Computed values

r2SCAN+U gives CuNi$_2$O$_3$ in No. 15 a volume per atom of 9.3 Å³ per atom.
r²SCAN gives Na$_2$SrSn in No. 59 a volume per atom of 33.1 Å³ per atom.